DFT results

With r2SCAN+D4, we obtain for Ag2BC11F10 (space group Cm) (middle pair) (remark: doubtful: the reference from which the result counts may be unsound) a binding energy Eb of the defect pair (negative for attraction) of -2.065 eV.

Calculations on RhGa8Se7 (space group #12) (dopants on nearby sites) with rVV10 yield a binding energy Eb of the defect pair (negative for attraction) of -1.070 eV.

With BEEF-vdW, we obtain for GaCd5Be2Se8 (space group #1) (dopants on nearby sites) (remark: doubtful: it includes the strain energy of another functional's geometry) a binding energy Eb of the defect pair (negative for attraction) of -0.427 eV.

Calculations on Rh15Ir2Pt19 (space group P-1) (far pair) with HISS (remark: doubtful: it includes the strain energy of another functional's geometry) yield a binding energy Eb of the defect pair (negative for attraction) of 0.039 eV.

Calculations on a sheet of Zr6S3Se8Cl (middle pair) with DFT-HSE06 (remark: doubtful: it includes the strain energy of another functional's geometry) yield a binding energy Eb of the defect pair (negative for attraction) of 0.057 eV.

With DFT-r2SCAN, we obtain for GaPb7S4Te4 (space group P1) (far pair) (remark: doubtful: it includes the strain energy of another functional's geometry) a binding energy Eb of the defect pair (negative for attraction) of -0.318 eV.

Calculations on Sr8Cu7Pd (space group Amm2) (close pair) with DFT-PBEsol (remark: doubtful) yield a binding energy Eb of the defect pair (negative for attraction) of 0.179 eV.

With SCAN+rVV10, we obtain for Nb9SeS8 (space group #9) (middle dopant pair) (remark: doubtful: it includes the strain energy of another functional's geometry) a binding energy Eb of the defect pair (negative for attraction) of 0.029 eV.

With PET-OMAD-S (machine-learned potential), we obtain for Al3GaIn5As9 (space group #1) (dopants on nearby sites) a binding energy Eb of the defect pair (negative for attraction) of -0.001 eV.

Calculations on Pd8ON15 (space group #148) (dopants on nearby sites) with PET-MAD-S 1.6 (machine-learned potential) yield a binding energy Eb of the defect pair (negative for attraction) of 0.002 eV.

Calculations on Al6Zr5Hf (space group #12) (middle dopant pair) with HISS (remark: doubtful: it includes the strain energy of another functional's geometry) yield a binding energy Eb of the defect pair (negative for attraction) of -0.004 eV.

Calculations on CdMg7Ge4O16 (space group #20) (middle dopant pair) with OFR2 (remark: doubtful: it includes the strain energy of another functional's geometry) yield a binding energy Eb of the defect pair (negative for attraction) of -0.178 eV.

With DFT-PBEsol, we obtain for Ga6CdN2P5 (space group #44) (dopants on nearby sites) (remark: doubtful) a binding energy Eb of the defect pair (negative for attraction) of -0.439 eV.

With DFT-PBEsol, we obtain for Pb4Cd4KCs7 (space group #8) (middle dopant pair) a binding energy Eb of the defect pair (negative for attraction) of -0.007 eV.

With DFT-PBEsol, we obtain for Pt22Al2Rh3 (space group #1) (dopants on nearby sites) (remark: doubtful: the reference from which the result counts may be unsound) a binding energy Eb of the defect pair (negative for attraction) of 0.217 eV.

Calculations on AgZn8Se9 (space group #160) (dopants far apart) with rMS-RPBEl (remark: doubtful: it includes the strain energy of another functional's geometry) yield a binding energy Eb of the defect pair (negative for attraction) of -0.104 eV.

Calculations on Fe7PdB4 (space group Imma) (middle pair) with HSEsol (remark: doubtful: it includes the strain energy of another functional's geometry) yield a binding energy Eb of the defect pair (negative for attraction) of -0.131 eV.

Calculations on RuSc7N8 (space group #69) (dopants on nearby sites) with MACE-MPA-0 (machine-learned potential) yield a binding energy Eb of the defect pair (negative for attraction) of 0.119 eV.

With DFT-HSE06, we obtain for Mo2W2Si6GeC9 (space group #8) (dopants far apart) (remark: doubtful: it includes the strain energy of another functional's geometry) a binding energy Eb of the defect pair (negative for attraction) of -0.131 eV.

Calculations on Ge2Si13As (space group #1) (dopants on nearby sites) with DFT-PBEsol yield a binding energy Eb of the defect pair (negative for attraction) of 0.021 eV.

With DFT-HSE06, we obtain for SnGaIn6P6 (space group #1) (dopants on nearby sites) (remark: doubtful: it includes the strain energy of another functional's geometry) a binding energy Eb of the defect pair (negative for attraction) of -1.430 eV.

With TM, we obtain for BiTa4S7 (space group #12) (dopants on nearby sites) (remark: doubtful: it includes the strain energy of another functional's geometry) a binding energy Eb of the defect pair (negative for attraction) of -0.065 eV.

Calculations on GaAl7Co2Rh2Ir4 (space group #8) (middle dopant pair) with DFT-r2SCAN (remark: doubtful: the cell, or its vacuum, may be too small for this result) yield a binding energy Eb of the defect pair (negative for attraction) of 0.008 eV.

Calculations on Rh5NiMg5P (space group #1) (dopants far apart) with DFT-r2SCAN (remark: doubtful: the reference from which the result counts may be unsound) yield a binding energy Eb of the defect pair (negative for attraction) of 0.112 eV.